According to r2SCAN, an O atom (bonded to 1 In, 2 Ga and 1 Zn; 2.83 Å from the defect) at an O vacancy holding one H (charge +1; as H on metal; the missing O was bonded to 2 In and 1 Ga; nearest metals Ga at 1.6 Å, In at 2.1 Å, In at 2.9 Å, In at 3.1 Å and Ga at 3.2 Å) in In-Ga-Zn oxide (amorphous, 4:2:3 metal atomic ratio) (remark: not checked against measurements; a learned potential made the glass; without the cell's charged background, about 0.2 eV higher per unit of positive charge; with the core hole its sign may differ) has an initial-state O 1s core-level shift (CLS) from the mean O binding energy in the defect-free film of 0.20 eV and an initial-state ΔBE(O 1s) vs. the same atom without the defect of -0.08 eV.
At the r2SCAN level, an O atom (bonded to 2 Ga and 1 Zn; 2.28 Å from the defect) at an O vacancy holding one H (charge -1; as H on metal; the missing O was bonded to 2 Ga and 1 Zn; nearest metals Zn at 1.4 Å, Ga at 1.4 Å, Ga at 2.0 Å, Zn at 3.4 Å and Zn at 3.7 Å) in amorphous InGaZnO4 quenched at 3 K/ps (remark: not checked against measurements; a learned potential made the glass; it may ionize in a larger cell; metals trap two of the electrons, and in HSE06 such forms are almost never as stable as charge +1; without the cell's charged background, about 0.2 eV higher per unit of positive charge; with the core hole its sign may differ) shows an initial-state O 1s core-level shift (CLS) from the mean O binding energy in the defect-free film of -0.10 eV and an initial-state ΔBE(O 1s) vs. the same atom without the defect of 0.48 eV.
At the r2SCAN level, an O atom (neighbours Ga at 1.90 Å (which has 4 O), In at 2.12 Å (5 O), In at 2.29 Å (6 O), In at 2.32 Å (5 O)) in In-Ga-Zn oxide (amorphous, 2:1:1 metal atomic ratio) (no defects, quench #5) (remark: not checked against measurements; a learned potential made the glass) shows an initial-state O 1s core-level shift (CLS) from the mean O binding energy in the defect-free film of 0.43 eV.
At the r2SCAN level, an O atom (bonded to 3 In and 1 Ga; 2.91 Å from the defect) at an O vacancy holding two H (charge +2; as one H on metal and a hydroxyl; the missing O was bonded to 3 In; nearest metals In at 1.8 Å, In at 2.2 Å, In at 2.3 Å, In at 3.7 Å and In at 3.7 Å) in amorphous oxide of In and Ga in the atomic ratio 3:1 (remark: not checked against measurements; a learned potential made the glass; without the cell's charged background, about 0.2 eV higher per unit of positive charge; with the core hole its sign may differ) shows an initial-state O 1s core-level shift (CLS) from the mean O binding energy in the defect-free film of 0.36 eV and an initial-state ΔBE(O 1s) vs. the same atom without the defect of 0.28 eV.